## super-Cmcm indium monoantimonide, (010) surface plane, In₂Sb₂ termination above InSb
r2SCAN+rVV10 results
work function φ: 4.4 eV
experiment: InSb (zinc blende, F-43m): work function 4.77 eV

## Fe₃Al (triiron aluminide) (Fm3̄m, No. 225), (111) surface plane, Fe termination above Fe and Al
DFT (r2SCAN) results
work function φ: 3.8 eV

## Hf5Si4 (P41212), (110) surface, ending in Hf5Si4 over 2 Si
DFT (r2SCAN) results
work function φ: 4.4 eV

## Ba₇Al₁₀ (R3̄m, No. 166), (011̄2) surface plane, Ba termination above Ba and Al
DFT (r2SCAN) results
work function φ: 2.2 eV

## Y2Ir3Si5 (Ibam), (110) surface, ending in half a plane of Y over 2 Si
DFT (r2SCAN) results
work function φ: 4.1 eV

## Ca₂Au₂InAl₃ (Cm, No. 8), (100) surface plane, Ca termination above Al
DFT (r2SCAN) results
work function φ: 2.8 eV

## Ti₃AuAl₂ (Cmmm, No. 65), (001) surface plane, 3 Ti termination above AuAl₂
DFT (r2SCAN) results
work function φ: 4.1 eV

## Mg₂MnTi₃S₈ (R3̄m, No. 166), (011̄2) surface plane, a half-occupied layer of Mg termination above Ti₂S₄
DFT (r2SCAN) results
work function φ: 4.6 eV

## Y2B5 (P21/c), (010) surface, ending in 2 Y over B
DFT (r2SCAN) results
work function φ: 2.8 eV

## CaSn (Cmcm, No. 63), (110) surface plane, Ca termination above Sn
DFT (r2SCAN) results
work function φ: 2.2 eV

## Cr₃GaC (Pm3̄m, No. 221), (111) surface plane, C termination above Cr₃Ga
DFT (r2SCAN) results
work function φ: 5.2 eV

## IrAu₄Zn₅ (P4/mmm, No. 123), (001) surface plane, Zn termination above Ir
DFT (r2SCAN) results
work function φ: 3.5 eV

## LaAs₂ (lanthanum diarsenide) (P2₁/c, No. 14), (102) surface plane, LaAs₂ termination above LaAs₂
r2SCAN+rVV10 results
work function φ: 3.3 eV

## Mn2FeAl3 (P4/mmm), (001) surface, ending in Al over Fe
DFT (r2SCAN) results
work function φ: 4.4 eV

## Pt₄Si (P4/nmm, No. 129), (001) surface plane, 2 Pt termination above Si
DFT (r2SCAN) results
work function φ: 5.5 eV

## HfZr₄TiSi₄ (P4/m, No. 83), (110) surface plane, Si termination above Zr₂Si₂
DFT (r2SCAN) results
work function φ: 4.5 eV

## SrAu₄Cd₂ (I4/mmm, No. 139), (110) surface plane, a half-occupied layer of Au termination above SrAu₂
DFT (r2SCAN) results
work function φ: 4.0 eV

## BaPt2S3 (P41212), (001) surface, ending in S (out of BaS3) over 2 Pt
DFT (r2SCAN) results
work function φ: 5.3 eV

## LaZnGa (P63/mmc), (0001) surface, ending in half a plane of La over ZnGa
DFT (r2SCAN) results
work function φ: 1.9 eV

## inverse Heusler Fe₂CoGe, (100) surface plane, FeCo termination above FeGe
DFT (r2SCAN) results
work function φ: 3.9 eV

## Sc₃HfAl₈ (R3m, No. 160), (101̄1) surface plane, Sc termination above 3 Al, Sc, Al and Hf
DFT (r2SCAN) results
work function φ: 3.8 eV

## CaY₃In₂ (Pmma, No. 51), (100) surface plane, a half-occupied layer of CaY termination above Y₂In₂
DFT (r2SCAN) results
work function φ: 2.8 eV

## C14 NbCo₂ (P6₃/mmc, No. 194), (101̄0) surface plane, Nb₂Co termination above 2 Co
DFT (r2SCAN) results
work function φ: 4.1 eV

## SmAuGe (P63mc), (0001) surface, ending in Sm over Ge
DFT (r2SCAN) results
work function φ: 3.4 eV

## La2NiSb (Pnma), (101) surface, ending in Sb over La
r2SCAN+rVV10 results
work function φ: 3.6 eV

## CoIn3 (P42/mnm), (111) surface, ending in half a plane of In over In
DFT (r2SCAN) results
work function φ: 4.1 eV

## Mg₂Rh₃Zn (Cmmm, No. 65), (001) surface plane, 3 Rh termination above Mg₂Zn
DFT (r2SCAN) results
work function φ: 4.3 eV

## cubic Laves phase LaAl2 (Fd-3m), (100) surface, ending in 2 Al over La
DFT (r2SCAN) results
work function φ: 3.8 eV

## Sr₂Rh₄GaSb₃ (P4̄m2, No. 115), (101) surface plane, a half-occupied layer of Sr termination above RhSb
DFT (r2SCAN) results
work function φ: 2.9 eV

## Sc₂In (P6₃/mmc, No. 194), (101̄0) surface plane, a half-occupied layer of Sc termination above ScIn
DFT (r2SCAN) results
work function φ: 3.5 eV

## SrMg4Pd (Pmma), (101) surface, ending in Sr over Mg
DFT (r2SCAN) results
work function φ: 2.9 eV

## CaLaPtCu (Amm2, No. 38), (100) surface plane, CaPt termination above LaCu
DFT (r2SCAN) results
work function φ: 3.0 eV